Calculated properties

Crystal, Theory, Remark, Nearest-neighbor Ta distance at the saddle point of the minimum-barrier hop [angstrom], "Adatom height at the transition state of the easiest hop, relative to the clean surface's outermost atom [angstrom]", "q_Bader(TS), lowest-barrier hop [e]", Hirshfeld spin moment (absolute value) of the diffusing adatom at the top of the lowest hopping barrier [μB]
a single Ru adatom on Ta(110) with Ru in a quarter of its top layer, r2SCAN+rVV10, the added element's arrangement is assumed, 2.33, 1.79, -0.76, 0.00